Simulation summary

Ca3Ga2Si2 in Immm was studied in r²SCAN, where its average Bader charge of Ca equals 1.37 e, its average Bader charge of Ga equals -0.64 e and its average Bader charge of Si equals -1.42 e.
MgZrZn in I4mm was studied in r²SCAN, where its average Bader charge of Mg equals 1.32 e, its average Bader charge of Zr equals 0.05 e and its average Bader charge of Zn equals -1.37 e.
Within r²SCAN, Ca2AgSn in P4/mmm is found to have an average Bader charge of Ca of 1.34 e, an average Bader charge of Ag of -1.09 e and an average Bader charge of Sn of -1.59 e.
Within r²SCAN, TaNb2MoCo2 in Fmm2 is found to have an average Bader charge of Ta of 0.77 e, an average Bader charge of Nb of 0.75 e, an average Bader charge of Mo of -0.05 e and an average Bader charge of Co of -1.11 e.
HfNb2Zn in P4/mmm was studied in r²SCAN, where its average Bader charge of Hf equals 1.04 e, its average Bader charge of Nb equals -0.05 e and its average Bader charge of Zn equals -0.94 e.
Within r²SCAN, Y2Ti4Si3N3 in C2/c is found to have an average Bader charge of Y of 1.63 e, an average Bader charge of Ti of 1.48 e, an average Bader charge of Si of -1.18 e and an average Bader charge of N of -1.89 e.
Within r²SCAN+rVV10, LaIrI in P-3m1 is found to have an average Bader charge of La of 1.70 e, an average Bader charge of Ir of -1.03 e and an average Bader charge of I of -0.67 e.
Within r²SCAN, VCo2Zn in Fm-3m is found to have an average Bader charge of V of 1.02 e, an average Bader charge of Co of -0.50 e and an average Bader charge of Zn of -0.02 e.
Within r²SCAN, Ti3Pd4Au2 in P-1 is found to have an average Bader charge of Ti of 1.52 e, an average Bader charge of Pd of -0.70 e and an average Bader charge of Au of -0.88 e.
Cs2Mo4O13 in P-1 was studied in r²SCAN, where its average Bader charge of Cs equals 0.93 e, its average Bader charge of Mo equals 2.77 e and its average Bader charge of O equals -0.99 e.
Y2AuGa3 in Fmmm was studied in r²SCAN, where its average Bader charge of Y equals 1.70 e, its average Bader charge of Au equals -1.52 e and its average Bader charge of Ga equals -0.63 e.
Within r²SCAN, Ag6AuSn in Pmm2 is found to have an average Bader charge of Ag of 0.01 e, an average Bader charge of Au of -0.38 e and an average Bader charge of Sn of 0.30 e.
Within r²SCAN, V12Ga3Sb in Pmmm is found to have an average Bader charge of V of 0.41 e, an average Bader charge of Ga of -1.15 e and an average Bader charge of Sb of -1.43 e.
Sr3CrSb2O9 in P-3m1 was studied in r²SCAN+U, where its average Bader charge of Sr equals 1.64 e, its average Bader charge of Cr equals 1.83 e, its average Bader charge of Sb equals 2.85 e and its average Bader charge of O equals -1.39 e.
Ag3OsBr2Cl6 in C2/m was studied in r²SCAN+rVV10, where its average Bader charge of Ag equals 0.62 e, its average Bader charge of Os equals 1.58 e, its average Bader charge of Br equals -0.41 e and its average Bader charge of Cl equals -0.44 e.
Pd3InAl2 in P4/mmm was studied in r²SCAN, where its average Bader charge of Pd equals -1.41 e, its average Bader charge of In equals 0.51 e and its average Bader charge of Al equals 1.87 e.